## W2GeSi3 (P4mm)
rev-vdW-DF2 results
mean density of states in a window of roughly ±0.2 eV centred on EF: 0.129 states/eV per atom

## MnTe2 (manganese ditelluride), film, in (001) orientation,, thickness of about 8 Å, with substitution of the outermost Mn by Cr
LDA results
magnetic moment per atom: 0.81 μB/atom

## MgZnSi2O6 (R3), neutral F interstitial, 40-atom cell, μi = μi(pure element)
revPBE+D3(BJ) results
remark: doubtful: it includes the strain energy of another functional's geometry
formation enthalpy: 2.52 eV

## Ge4TeS3 (R3m)
PBE results
remark: doubtful: the cell and its end members may not have kept one structure
excess enthalpy over a mechanical mixture of R3m GeTe and R3m GeS: 28.99 meV/atom

## CaHfO2Te (I4mm), (100) surface, 7.6 Å film
PBE results
calculated bandgap energy: 1.09 eV

## Co3Ge2 (P-6m2), (11-20) surface, 5.8 Å thick
PBEsol results
magnetic moment per atom: 0.56 μB/atom

## rock-salt TaC (Fm-3m), O substituting for C, 1 in 16
PBEsol results
unit cell dimension a: 4.445 angstrom
avg. dopant–NN distance (6 neighbors): 2.364 angstrom
lattice volume change on a per-atom basis: 0.380 %

## SnO2 (tin dioxide), film, in (001) orientation,, around 8 Å in thickness
HSE06+D3(BJ) results
calculated bandgap energy: 2.12 eV

## Ir4ZnAlB4 (C2/m), neutral B vacancy (site 1 of 2), 30-atom cell
PBEsol results
average outward relaxation of the first-neighbor shell around the defect: -0.012 angstrom
largest displacement magnitude among host-lattice atoms: 0.080 angstrom

## Ta5NbN6 (Cm), Zr substituting for Ta (site 4 of 4), 1 in 10
PBEsol results
unit cell dimension a: 10.40 angstrom
b lattice parameter: 5.815 angstrom
c-axis lattice parameter: 5.199 angstrom
avg. dopant–NN distance (6 neighbors): 2.209 angstrom
lattice volume change on a per-atom basis: 1.085 %

## YScTa2O8 (P2), neutral Y interstitial, 24-atom cell
PBEsol results
total magnetization of the cell: 1.001 μB
maximum spin magnetic moment on a single atom: 0.308 μB

## Cr2SbTe (P-6m2), (11-20) surface, 6.0 Å film
PBEsol results
mean density of states in a window of roughly ±0.2 eV centred on EF: 0.564 states/eV per atom
spin polarisation of the electronic states near the Fermi level: 15.43 %
maximum spin magnetic moment on a single atom: 3.313 μB

## SnBiSbTe4 (R3m)
rev-vdW-DF2 results
unit cell dimension a: 4.407 angstrom
c-axis lattice parameter: 41.68 angstrom
mass density: 6.822 g/cm3
avg. NN distance rNN: 3.102 angstrom
mean interlayer d-spacing: 13.89 angstrom

## Sc2Ge2S5 (P-3m1), isolated sheet, 1-layer
rev-vdW-DF2 results
electron affinity: 5.19 eV

## GaAlPSb (Pmm2)
HSE06@PBE results
calculated largest gap near EF: 0.877 eV
calculated energy separation between the highest filled and lowest empty states: 0.877 eV

## ZrSnS2Se2 (P2/m), isolated sheet, 2-layer slab
PBE+D3(BJ) results
remark: doubtful
mean density of states in a window of roughly ±0.2 eV centred on EF: 0.145 states/eV per atom